Computed values

Q: What does rev-vdW-DF2 give for BF$_2$_ads on iridium (100)?
A: The net charge of the adsorbed species by Bader analysis is 0.08 e, the work function shift on adsorption at 1 adsorbate per 1.19 nm² is 0.25 eV and the highest-frequency harmonic mode of the adsorbate is 1255 cm^-1.